Calculated properties

Within r2SCAN+rVV10, an N atom (in C9H24HfN3; bonded to 2 C and Hf; accepting an H bond from O) of the adsorbed product of the step O-H* + Hf(NEtMe)4 → O-Hf(NEtMe)3* + HNEtMe on amorphous SiO₂ with a surface OH density of 4.1 nm⁻² (adsorbed at a surface density of 0.69 × 10¹⁴ per cm²) (remark: one small patch, and a learned potential made the glass; the surface is metastable, as it has a lower form; the product may have lower forms) is found to have a r(N-C) of 1.47 Å, a r(N-Hf) of 2.10 Å, a H···A hydrogen-bond length (accepted from O) of 1.63 Å and a height relative to the topmost heavy atom of the surface before adsorption of 0.7 Å.
RuO4 adsorbed on a full inhibitor layer of acetic acid (bound by AcOH + NH2* → C2H3O2* + NH3; 4.3 per nm²), less one molecule per cell, on amorphous Si₃N₄ film surface with NH₂ and NH site densities of 4.3 and 4.3 nm⁻², respectively (slab cell with a surface area of 1.16 nm²) was studied in transition-state theory on rev-vdW-DF2//r2SCAN+rVV10 (remark: not checked against measurements; one patch of a glass that a learned potential made; the slab has a lower form; with estimated vibrations), where its Arrhenius activation energy E_a,des for desorption of the intact molecule, T = 250 °C equals 0.45 eV, its decadic logarithm of the molecular desorption rate constant in s⁻¹ at 150 °C equals 10.0, its decadic logarithm of the molecular desorption rate constant in s⁻¹ at 250 °C equals 11.1 and its decadic logarithm of the molecular desorption rate constant in s⁻¹ at 350 °C equals 11.7.
Within r2SCAN-D4/SMD//B3LYP-D4, Si–Si bond cleavage by water in the presence of aqueous F⁻ in the Si model cluster Si(SiH₃)F₂-SiH₃ (associative pathway, 3 additional explicit waters, etchant concentration 1 mol/L) (remark: this method missed its lab check; the change with temperature is unreliable) is found to have a log10 of the pseudo-first-order Eyring rate constant per bond in s⁻¹ at 80 °C and 1 mol/L etchant of 3.4.
Within r2SCAN, a Ga atom (neighbours O at 1.82, 1.85 and 1.86 Å; nearest metal Ga at 3.04 Å; 1.89 Å from the defect) with the most spin in its sphere at an O vacancy holding one H (charge 0; as H on metal; the missing O was bonded to 2 Ga and 1 Zn; nearest metals Ga at 1.9 Å, Zn at 2.5 Å, Ga at 2.7 Å, Zn at 3.1 Å and Zn at 3.2 Å) in In-Ga-Zn oxide (amorphous, 1:1:2 metal atomic ratio) (remark: not checked against measurements; a learned potential made the glass; this method's Ga and In couplings were 30 to 70% too small in two measured radicals; the isotropic part lacks core polarization; this form is never the stable one in HSE06) is found to have an A_iso(⁶⁹Ga) of 2074 MHz, a smallest-magnitude principal value of the ⁶⁹Ga hyperfine tensor of 2000 MHz, an intermediate-magnitude ⁶⁹Ga A-tensor principal component of 2001 MHz and a largest-magnitude ⁶⁹Ga A-tensor principal component of 2221 MHz.
Within HSE06 on r2SCAN+rVV10 geometries, Pca2₁ Hf₀.₅Zr₀.₅O₂ with 6.25% Y on cation sites, compensated by vacancies on 1.56% of O sites ((111) film, in-plane biaxial strain -2%, a single quasi-random Hf₁₅Zr₁₅Y₂O₆₃ configuration) (remark: not checked against measurements) is found to have a computed E_gap (counting any defect levels) of 4.9 eV.
A Ga-on-Zn antisite defect paired with an In vacancy defect in indium gallium zinc oxide (P2/m, #10) (Ga and Zn ordered in rows, charge -1, spin 1/2, on the In site with 6 O at a mean 2.19 Å, about Cs symmetry, nucleus: In with 6 O at 2.15 to 2.21 Å, 3.83 Å from the atom with the most spin) was studied in r2SCAN on HSE06 geometries (remark: the isotropic part lacks core polarization), where its isotropic part of the ¹¹⁵In hyperfine interaction equals -1.45 MHz and its ¹¹⁵In anisotropic HF coupling A_aniso (A∥ = A_iso + 2A_aniso) equals 0.40 MHz.
An O atom (of a hydroxyl; neighbours Zn at 1.94 Å (which has 4 O), In at 2.06 Å (3 O); H at 1.015 Å; 1.01 Å from the defect) at interstitial H (charge -1; as a hydroxyl; nearest metals Zn at 2.2 Å, Zn at 2.3 Å, In at 2.5 Å, Zn at 2.7 Å and Zn at 2.9 Å) in In-Ga-Zn oxide (amorphous, 1:1:4 metal atomic ratio) was studied in r2SCAN (remark: such values missed their lab check; a learned potential made the glass; metals trap two of the electrons, and in HSE06 such forms are almost never as stable as charge +1; includes a lasting rearrangement of the glass), where its ¹⁷O QCC (C_Q) equals 4.90 MHz and its EFG tensor asymmetry equals 0.29.
Within HSE06 on r2SCAN+rVV10 geometries, the rock-salt phase of GaN containing 2.08 at.% Zn (cation basis) and 2.08 at.% O (anion basis) (0 GPa, Ga₄₇ZnN₄₇O quasirandom supercell, single configuration) (remark: this method missed its lab check) is found to have a computed E_gap (counting any defect levels) of 2.0 eV.
the pre-reactive complex for gas-phase ligand exchange between RhCl(CO)₂ and SiH(CH₃)₃ to form RhH(CO)₂ and SiCl(CH₃)₃ (in the singlet electronic state) was studied in PW6B95-D3(BJ)//ωB97X-D3(BJ) (remark: not checked against measurements), where its enthalpy at 298 K with respect to the infinitely separated reactants equals -95.0 kJ/mol.
Within HSE06, the Σ21 (4-21)[11-2] symmetric tilt grain boundary in diamond-cubic Ge (remark: not checked against measurements) is found to have a grain boundary energy of 0.643 J m-2.
gaseous RhF2⁻ (triplet, anion of: rhodium difluoride) was studied in ωB97X-D3(BJ), where its Hirshfeld charge on Rh equals -0.08 e, its per-atom F Hirshfeld charge equals -0.46 e, its Hirshfeld spin population ρ_spin(Rh) equals 1.78 and its Hirshfeld ρ_s per F atom equals 0.11.
the reaction CH3C(C)NC(CH3)NC(CH2)CH2* → CH3C(N)NC(CH2)CH2* + CH3CC* on Cu(111) was studied in optB88-vdW//rev-vdW-DF2 (remark: not checked against measurements), where its reaction energy with each species adsorbed separately equals 0.19 eV.